Calculated properties

## Ga2ScB2N5 in R3m, #160
HSE06 results
computed band gap: 3.21 eV